{"formula": "MnVP2", "sg": "P-3m1", "xc": "MACE-MPA-0 (machine-learned potential)", "formation energy [eV per atom]": -0.7}
{"formula": "MnZnS2", "sg": "Cm", "case": "+1% biaxial strain in the (001) plane", "xc": "PET-OMat-S (machine-learned potential)", "volume [Å³ per atom]": 21}
{"formula": "VMn3O8", "sg": "Pmmm", "case": "+1.5% biaxial strain in the (010) plane", "xc": "PBE", "remark": "doubtful", "volume [Å³ per atom]": 10}
{"formula": "WCr3O12", "sg": "Pm", "xc": "WC", "mean electron effective mass [electron masses]": 1.76}
{"formula": "Pb2ZrHfO6", "sg": "P4mm", "xc": "PBE", "hole mass (harmonic mean over directions) [m_e]": 0.615, "energy relative to the Cm structure [meV/atom]": 9.64}
{"formula": "Pb3Ta3C4Ge2", "sg": "P3m1", "xc": "PET-OMat-S (machine-learned potential)", "remark": "doubtful: it includes the strain energy of another functional's geometry", "formation energy [eV per atom]": 0.7}
{"formula": "BaPSe3", "sg": "P2_1/c", "case": "-0.8% uniaxial strain along [001]", "xc": "PBE", "longest distance from P to its first shell of neighbours [Å]": 2.274, "mean transverse strain [%]": 0.296}
{"formula": "L12 ZrIr3", "case": "+1% biaxial strain in the (001) plane", "xc": "PBE", "density [g/cm³]": 17.45, "mean distance to the nearest neighbour [Å]": 2.813, "shortest distance from Ir to its first shell of neighbours [Å]": 2.813, "longest distance from Ir to its first shell of neighbours [Å]": 2.841, "strain normal to the (001) plane [%]": -1.004}
{"formula": "CaMn2Sb2", "sg": "P-3m1", "case": "-2.4% biaxial strain in the (0001) plane", "xc": "PBEsol", "remark": "doubtful", "density of states within about 0.2 eV of the Fermi level [states/eV per atom]": 0.392}
{"formula": "Ga3As2Sb", "sg": "P3m1", "case": "on the lattice of In3As2Sb", "xc": "PET-OMat-S (machine-learned potential)", "bulk modulus [GPa]": 17}
{"formula": "Na5AlSe2S2", "sg": "P2_1", "xc": "HSE06@PBE", "calculated smallest direct gap [eV]": 3.420}
{"formula": "Pb2TiSiO6", "sg": "P4/mmm", "xc": "PBE", "density [g/cm³]": 8.464, "mean distance to the nearest neighbour [Å]": 2.040, "lattice constant a [Å]": 5.401, "lattice constant c [Å]": 3.943, "mean distance from the Pb site to its 12 nearest neighbours [Å]": 2.731}